Calculated properties

| compound | space group | system | functional | remark | result |
|---|---|---|---|---|---|
| CoAl₃ | Cmcm | neutral missing Co atom, 24-atom simulation cell | WC | - | density of electronic states g(E) within roughly 0.4 eV on either side of the Fermi level 0.326 states/eV per atom |
| Sr₂Ag₄BiSb₃ | C222 | Si on the Sb site (4-fold site), substituted fraction x = 1/9 | HSEsol | - | density of electronic states g(E) within roughly 0.4 eV on either side of the Fermi level 0.225 states/eV per atom |
| Co4B6O13 | I-43m | - | B3LYP | not the ground state | calculated largest energy gap near the Fermi level 4.429 eV; calculated E_gap (HOMO-LUMO) 4.429 eV; largest local magnetic moment (spin contribution) 2.594 μB |
| SiGe | P4₁22 | Sb on the Si site, substituted fraction x = 1/32 | DFT-LDA | doubtful: it includes the strain energy of another functional's geometry | ΔE_sub 0.73 eV |
| KZnP | - | (112̄0)-cut slab, thickness ≈ 10 Å, indices referred to the ordered cell, Cs substituted for the outermost K | HSE06 hybrid DFT | - | IP 3.51 eV |
| Cd₂HgS₂Se | Cmc2₁ | Al on the Hg site, substituted fraction x = 1/6 | GGA-PBEsol | - | ΔE_sub -1.02 eV |
| YAlCO | P6₃mc | - | GGA-PBEsol | - | elastic stiffness coefficient c13 105.5 GPa; elastic stiffness coefficient c33 272.0 GPa; elastic stiffness coefficient c44 107.8 GPa; VRH Poisson's ratio 0.237; longitudinal wave velocity of the polycrystalline aggregate 8.134 km/s; transverse sound velocity vt of the polycrystalline aggregate 4.776 km/s |
| Sn₃S₄Se₂ | - | free-standing 2D crystal | GGA-PBEsol | doubtful | IP 6.27 eV |
| rhombohedral double perovskite Ba₂BiTaO₆ | - | Zn on the Ta site, substituted fraction x = 1/4 | HISS | doubtful | net spin magnetization integrated over the cell 0.250 μB; largest local magnetic moment (spin contribution) 0.023 μB |
| Yb₅Au₃ | I4/mcm | neutral native Au interstitial, 32-atom simulation cell | HSE06 hybrid DFT | - | density of electronic states g(E) within roughly 0.4 eV on either side of the Fermi level 0.442 states/eV per atom |
| LuCo₃B₂ | P6/mmm | Zr on the Lu site, substituted fraction x = 1/6 | r2SCAN meta-GGA | - | lattice parameter along the a axis 4.913 angstrom; c 2.969 angstrom; average of the 20 shortest interatomic distances from the doping site 2.858 angstrom; change in cell volume per atom -0.414 % |
| ZrNi2P2 | I4/mmm | Sc substituting for Zr, 1 in 5 | r2SCAN meta-GGA | - | density of electronic states g(E) within roughly 0.4 eV on either side of the Fermi level 0.321 states/eV per atom |
| Pt₂NiZn | P4/mmm | Au on the Ni site, substituted fraction x = 1/8 | PBEsol+DMFT | - | largest local d moment surviving at long times in the paramagnet 0.413 μB; maximum instantaneous local moment of a d shell 1.041 μB |
| ScAu₅ | P6̄2m | - | PET-OMAD-S (machine-learned potential) | - | Voigt–Reuss–Hill shear modulus 39.90 GPa; E_VRH 109.7 GPa; elastic stiffness coefficient c11 212.2 GPa; elastic stiffness coefficient c12 133.4 GPa; elastic stiffness coefficient c13 105.2 GPa; elastic stiffness coefficient c33 202.5 GPa |
| Ni₆In₂N | Fm3̄m | neutral missing In atom, 36-atom simulation cell | HSE06 hybrid DFT | doubtful: the average over energy may be far from the value at the Fermi level itself, and can even change the other way | density of electronic states g(E) within roughly 0.4 eV on either side of the Fermi level 0.383 states/eV per atom |
| AlInGa2O6 | P31 | - | vdW-DF2 | - | calculated band gap Eg 2.38 eV |